Li2TaSbO6 (space group R-3, #148) by PBE -> direction-averaged hole mass mh (harmonic mean) 2.124 mₑ, Voigt–Reuss–Hill shear modulus 101.8 GPa, Hill Young's modulus EH 248.4 GPa, elastic modulus C11 274.4 GPa, elastic modulus C12 54.92 GPa
Ba2LaNbO6 (space group C2/m, #12), (001) in-plane biaxial strain of +2% by RPBE -> direction-averaged hole mass mh (harmonic mean) 2.109 mₑ
Li2NbTaO6 (space group R3), on the lattice of Li2NbBiO6 by PBE (remark: doubtful) -> direction-averaged hole mass mh (harmonic mean) 2.453 mₑ
Al5InWO12 (space group P1, #1), (001) in-plane biaxial strain of +0.5% by PBE -> direction-averaged hole mass mh (harmonic mean) 3.202 mₑ, strain energy Es 0.368 meV/atom, average of the two in-plane principal stresses (tension taken as positive) 1.383 GPa
HfPtS4 (space group P2/m) by PBE+D3(BJ) -> direction-averaged hole mass mh (harmonic mean) 0.579 mₑ
MgAl2SnO6 (space group R32, #155) by r2SCAN -> direction-averaged hole mass mh (harmonic mean) 0.754 mₑ
WMo3Se2Te6 (space group P3m1, #156), +3% [1-100] uniaxial strain by vdW-DF-C09 -> direction-averaged hole mass mh (harmonic mean) 1.364 mₑ
NbVO5 (space group Cm, #8) by PBEsol -> direction-averaged hole mass mh (harmonic mean) 2.093 mₑ
Li2CO3 (space group C2/m, #12) by PBE (remark: doubtful) -> direction-averaged hole mass mh (harmonic mean) 2.377 mₑ
Y2ScInN4 (space group R3m, #160), (0001) in-plane biaxial strain of -1.2% by PBE -> direction-averaged hole mass mh (harmonic mean) 0.437 mₑ, strain energy Es 4.857 meV/atom, average of the two in-plane principal stresses (tension taken as positive) -4.729 GPa
β-Si3N4, (10-10) in-plane biaxial strain of +2% by PBE -> direction-averaged hole mass mh (harmonic mean) 1.001 mₑ, strain energy Es 11.64 meV/atom, average of the two in-plane principal stresses (tension taken as positive) 8.528 GPa
ZrGeO4 (space group Cmmm, #65) by WC -> direction-averaged hole mass mh (harmonic mean) 1.772 mₑ
KTlTeCl6 (space group P42/mmc) by LDA (remark: doubtful) -> direction-averaged hole mass mh (harmonic mean) 1.736 mₑ
HfTi3O8 (space group Cm, #8), (001) in-plane biaxial strain of +2.4% by PBE -> direction-averaged hole mass mh (harmonic mean) 1.402 mₑ
AlInO3 (space group R-3c, #167) by PBEsol -> direction-averaged hole mass mh (harmonic mean) 1.713 mₑ
Sn2Ge2SeTe3 (space group Cm, #8), -1% [001] uniaxial strain by PBE (remark: doubtful: the gap is so narrow that the bands may be inverted) -> direction-averaged hole mass mh (harmonic mean) 0.275 mₑ